Calculated properties

When the surface reaction Ir(hfac)(CO)₂* -> Ir(CF₃C(O)CC(CF₃)O)(CO)₂* + H* over the (211) facet of Ir precovered with 5.5 CH₃ per nm² (1.82 nm² cell, hfac: hexafluoroacetylacetonate) is calculated with harmonic transition-state theory on optB88-vdW//rev-vdW-DF2 (remark: the same calculation in rev-vdW-DF2 missed its lab check on clean surfaces' barriers; may be too fast, as any rise to the separated fragments isn't counted), the log10 k_fwd (s⁻¹) at 200 °C is 6.2, the log10 k_fwd (s⁻¹) at 300 °C is 7.5, the log10 k_fwd (s⁻¹) at 400 °C is 8.4 and the decadic logarithm of the reactive sticking coefficient at 300 °C in the absence of blocking by the layer is 0.0.
We ran harmonic transition-state theory on rev-vdW-DF2 on the reaction Ni(CH2CHCH2)(Cp)* → Ni(CH2CHCH)(Cp)* + H* on Si-terminated NiSi2(111) precovered with 5.2 CH2CHCH2 per nm² (slab cell with a surface area of 1.15 nm²) (remark: this method missed its lab check on clean surfaces' barriers; the surface itself rearranges; the layer rearranges into a lower form than its reference; the layer has a lower arrangement that the search missed; counts from the reactant's rearranged layer; the top may be too high, as its layer is in a higher form than the reactant's; the search may have missed a lower arrangement of the layer; may be too fast, as any rise to the separated fragments isn't counted) and found that its log10 k_fwd (s⁻¹) at 200 °C is -6.9, its log10 k_fwd (s⁻¹) at 300 °C is -3.6 and its log10 k_fwd (s⁻¹) at 400 °C is -1.2.
We ran harmonic transition-state theory on RPBE//rev-vdW-DF2 on the reaction H₂* → 2 H* on Si-terminated tetragonal WSi₂(112) precovered with 12.1 O per nm² (slab cell with a surface area of 1.24 nm²) (remark: the surface itself rearranges; the barrier may be too high, as the path starts above the reactants' lowest state; the layer rearranges into a higher form than its reference, and a lower one may exist; may include a further rebuilding of the surface) and found that its log10 k_fwd (s⁻¹) at 200 °C is -0.1, its log10 k_fwd (s⁻¹) at 300 °C is 1.7 and its log10 k_fwd (s⁻¹) at 400 °C is 3.0.
When the reaction Al(CH3CH(CH2)CH3)2(MeCp)* → Al(CH3CH(CH2)CH3)2* + (MeCp)* on Al-terminated D023-ZrAl3(110) is calculated with harmonic transition-state theory on RPBE//rev-vdW-DF2 (remark: the reactant is unbound in this method, so this means little), the log10 k_fwd (s⁻¹) at 200 °C is 13.0, the log10 k_fwd (s⁻¹) at 300 °C is 13.1 and the log10 k_fwd (s⁻¹) at 400 °C is 13.1.
We ran harmonic transition-state theory on rev-vdW-DF2 on the reaction Rh(cod)(Cp)* → Rh(Cp)* + cod* on Rh(111) precovered with 5.1 H per nm² (1.57 nm² cell, cod: 1,5-cyclooctadiene) (remark: this method missed its lab check on clean surfaces' barriers; DFT didn't follow the whole path; may be too fast, as any rise to the separated fragments isn't counted) and found that its log10 k_fwd (s⁻¹) at 200 °C is -2.1, its log10 k_fwd (s⁻¹) at 300 °C is 0.8 and its log10 k_fwd (s⁻¹) at 400 °C is 2.8.
When Cl loss from SiCl₄* to give SiCl₃* and Cl* on the Si-terminated (110) facet of Mo₃Si already carrying 16.3 O adatoms per nm² (slab cell with a surface area of 1.35 nm²) is calculated with harmonic transition-state theory on RPBE//rev-vdW-DF2 (remark: the surface itself rearranges; the layer rearranges into a lower form than its reference; the barrier may be too high, as the path starts above the reactants' lowest state; counts from the reactant's rearranged layer; the top may be too high, as its layer is in a higher form than the reactant's; the search may have missed a lower arrangement of the layer; may include a further rebuilding of the surface; the barrier may be too low, as DFT didn't follow the whole path; a lower path may have been missed; may be too fast, as any rise to the separated fragments isn't counted; the reactant is unbound in this method, so this means little), the log10 k_fwd (s⁻¹) at 200 °C is -6.6, the log10 k_fwd (s⁻¹) at 300 °C is -3.2 and the log10 k_fwd (s⁻¹) at 400 °C is -0.8.
We ran harmonic transition-state theory on optB88-vdW//rev-vdW-DF2 on CH₃CH₂CH₃(ads) → CH₃CHCH₃(ads) + H(ads) on NiSi(010) (Ni/Si termination, b < a < c) (remark: the same calculation in rev-vdW-DF2 missed its lab check on barriers) and found that its log10 k_fwd (s⁻¹) at 200 °C is -0.5, its log10 k_fwd (s⁻¹) at 300 °C is 1.7, its log10 k_fwd (s⁻¹) at 400 °C is 3.2, its log10 of the reverse reaction rate per site in s⁻¹ at unit coverages and 300 °C is -1.9 and its log10 of the reactive sticking coefficient at 300 °C is -10.2.
We ran harmonic transition-state theory on r²SCAN+rVV10//rev-vdW-DF2 on the reaction CH2C* → CHC* + H* on Al/Ru-terminated RuAl(110) (remark: the same calculation in rev-vdW-DF2 missed its lab check on barriers; the slab's lower magnetic state isn't used) and found that its log10 k_fwd (s⁻¹) at 200 °C is 6.6, its log10 k_fwd (s⁻¹) at 300 °C is 7.8, its log10 k_fwd (s⁻¹) at 400 °C is 8.7 and its log10 of the reverse reaction rate per site in s⁻¹ at unit coverages and 300 °C is 5.5.
We ran harmonic transition-state theory on r²SCAN+rVV10//rev-vdW-DF2 on the reaction Al(N(CH3)2)2(hfac)* → Al(N(CH3)2)(hfac)* + N(CH3)2* on Al/Cu-terminated η2-CuAl(001) (axes b < c < a) (hfac: hexafluoroacetylacetonate) (remark: the same calculation in rev-vdW-DF2 missed its lab check on barriers) and found that its log10 k_fwd (s⁻¹) at 200 °C is 4.7, its log10 k_fwd (s⁻¹) at 300 °C is 6.1, its log10 k_fwd (s⁻¹) at 400 °C is 7.1, its log10 of the reverse reaction rate per site in s⁻¹ at unit coverages and 300 °C is 4.8 and its log10 of the reactive sticking coefficient at 300 °C is 0.0.
We ran harmonic transition-state theory on RPBE//rev-vdW-DF2 on cyclo[CH(SiCl₃)CHCHCHCH]* dissociating to (Cp)* + SiCl₃* on the scandium/silicon-terminated ScSi(010) surface (axes c < a < b) (remark: no saddle was found on the path) and found that its log10 k_fwd (s⁻¹) at 200 °C is 13.0, its log10 k_fwd (s⁻¹) at 300 °C is 13.1, its log10 k_fwd (s⁻¹) at 400 °C is 13.1, its log10 of the reverse reaction rate per site in s⁻¹ at unit coverages and 300 °C is -9.1 and its log10 of the reactive sticking coefficient at 300 °C is -2.1.
When the reaction Ti(CH3)2Cp2* → Ti(CH3)Cp2* + CH3* on Si-terminated C54-TiSi2(111) precovered with 7.7 CH3 per nm² (slab cell with a surface area of 1.82 nm²) is calculated with harmonic transition-state theory on optB88-vdW//rev-vdW-DF2 (remark: the same calculation in rev-vdW-DF2 missed its lab check on clean surfaces' barriers; the surface itself rearranges; may be too fast, as any rise to the separated fragments isn't counted), the log10 k_fwd (s⁻¹) at 200 °C is -0.7, the log10 k_fwd (s⁻¹) at 300 °C is 1.5, the log10 k_fwd (s⁻¹) at 400 °C is 3.1 and the decadic logarithm of the reactive sticking coefficient at 300 °C in the absence of blocking by the layer is -9.2.
When dissociation of adsorbed Co(cyclo[CCHCHCHCH])(CO)₂ into Co(CO)₂* and cyclo[CCHCHCHCH]* on Co(0001) is calculated with harmonic transition-state theory on r²SCAN+rVV10//rev-vdW-DF2 (remark: the same calculation in rev-vdW-DF2 missed its lab check on barriers; a ligand is bound by another atom than usual; its magnetic state may differ from rev-vdW-DF2's; an adsorbate's ring lies on the surface, and has nearly left its metal), the log10 k_fwd (s⁻¹) at 200 °C is 3.6, the log10 k_fwd (s⁻¹) at 300 °C is 5.2 and the log10 k_fwd (s⁻¹) at 400 °C is 6.3.